Computed values

Q: What does DFT-r2SCAN give for KIrCl2F4 in P42/mcm?
A: The Cl quadrupolar coupling constant CQ (absolute value) is 41.9 MHz, the highest Cl NQR frequency is 21.5 MHz, the electric field gradient Vzz at F is 17.7 ×10²¹ V/m² and the fluorine electric field gradient (EFG) asymmetry parameter is 0.29.

Q: What does DFT-r2SCAN give for PaNiAs in P-6m2, No. 187?
A: The As quadrupolar coupling constant CQ (absolute value) is 24.5 MHz and the highest As NQR frequency is 12.3 MHz.

Q: What does DFT-r2SCAN give for La2Pd4GaSn3 in P-4m2?
A: The Ga quadrupolar coupling constant CQ (absolute value) is 15.5 MHz and the highest Ga NQR frequency is 7.77 MHz.

Q: What does DFT-r2SCAN give for Mg6CoIn2 in P-62m, No. 189?
A: The In quadrupolar coupling constant CQ (absolute value) is 206 MHz and the highest In NQR frequency is 34.3 MHz.